DFT results

| compound | space group | case | functional | remark | enthalpy of formation [eV atom⁻¹] |
|---|---|---|---|---|---|
| rhombohedral GaAlSc2O6 | #146 | - | DFT-PBE | doubtful: it includes the strain energy of another functional's geometry | -2.91 |
| Ni3TeP3Cl3 | R3 | sheet, 1 layer | DFT (LDA) | doubtful: it includes the strain energy of another functional's geometry | -0.20 |
| ScSb3SeTe5 | Cm | - | SevenNet-0+D3(BJ) (machine-learned potential) | - | -0.41 |
| rhombohedral Ga2AlInO6 | #146 | - | MACE-MPA-0+D3(BJ) (machine-learned potential) | - | -2.27 |
| rhombohedral Hf3S5Se | #146 | - | DFT (r2SCAN) | doubtful: it includes the strain energy of another functional's geometry | -1.78 |
| trigonal Sn3ZrSe8 | #164 | ultrathin sheet, 1-layer-thick film | PBE+D3(BJ) | - | -0.47 |
| CuPt-ordered Ga2PAs | R3m | - | DFT-PBE | doubtful: it includes the strain energy of another functional's geometry | -0.37 |
| Ga2TeSe | R3m | sheet, 1 layer | r²SCAN+D3(BJ) | - | -0.47 |